Calculations on Al₄Se₃SCl₄ (space group #156) with rVV10 yield a mean electron effective mass of 0.25 electron masses.
With HISS+SOC, we obtain for Bi₃Ga₂AlRb₃H₃ (space group #146) (remark: doubtful: the gap is so narrow that the bands may be inverted) a mean electron effective mass of 0.03 electron masses.
With DFT (LDA), we obtain for Cs₃HF₂ (space group #164) a mean electron effective mass of 0.48 electron masses.
Calculations on Zn₃MgTeSe₃ (space group #6) with DFT-PBEsol yield a mean electron effective mass of 0.11 electron masses.
With DFT (LDA), we obtain for Au₂RbK₃P₂ (space group #6) a mean electron effective mass of 0.24 electron masses.
Calculations on ZnCd₂Mg₃S₆ (space group #156) with LMBJ yield a mean electron effective mass of 0.36 electron masses.
With HLE17, we obtain for ordered K₂S₀.₅Se₀.₅ (space group #166) a mean electron effective mass of 0.43 electron masses.
Calculations on CuIn4AlSe8 (space group P-42m) with PBEsol+U yield a mean electron effective mass of 0.10 electron masses.
With rMGGAC, we obtain for ZnCdCa₂Se₄ (space group #38) a mean electron effective mass of 0.26 electron masses.
Calculations on AuAsSe₄ (space group #2) with HSE06+D3(BJ) (remark: doubtful) yield a mean electron effective mass of 0.42 electron masses.
Calculations on Co₄V₄Si₃Ge (space group #215) with DFT-PBEsol yield a mean electron effective mass of 0.35 electron masses.
Calculations on HgSb₂S₄ (space group #12) with WC yield a mean electron effective mass of 0.41 electron masses.
Calculations on VLi₅O₅ (space group #12) with r2SCAN+D3(BJ)-ATM (remark: doubtful) yield a mean electron effective mass of 1.27 electron masses.
Calculations on NbRb₃Se₄ (space group #217) with DFT-PBEsol yield a mean electron effective mass of 0.92 electron masses.
Calculations on Be₂PN₃ (space group #36) with DFT (LDA) yield a mean electron effective mass of 0.60 electron masses.
Calculations on Mg₂Ba₂TeSe₃ (space group #6) with PBEsol+D3(BJ) yield a mean electron effective mass of 0.55 electron masses.
With DFT (LDA), we obtain for BGa₃Al₄N₈ (space group #156) a mean electron effective mass of 0.30 electron masses.
With DFT-r2SCAN, we obtain for K4SeS3 (space group P3m1) a mean electron effective mass of 0.63 electron masses.
With DFT-PBEsol, we obtain for RbAlSe2 (space group I4/mcm) a mean electron effective mass of 0.21 electron masses.
Calculations on AlZnAsS (space group #160) with DFT (LDA) yield a mean electron effective mass of 0.15 electron masses.
With DFT-PBEsol, we obtain for TiBaN₂ (space group #129) (remark: doubtful) a mean electron effective mass of 0.22 electron masses.
With PBEsol+D3(BJ), we obtain for AgLiHgSiS4 (space group I-4) a mean electron effective mass of 0.24 electron masses.
Calculations on In₂SrBa₂As₂P₂ (space group #8) with DFT-PBEsol (remark: doubtful: the gap is so narrow that the bands may be inverted) yield a mean electron effective mass of 0.28 electron masses.
With r2SCAN-L, we obtain for W₂ZnSrO₈ (space group #82) a mean electron effective mass of 0.90 electron masses.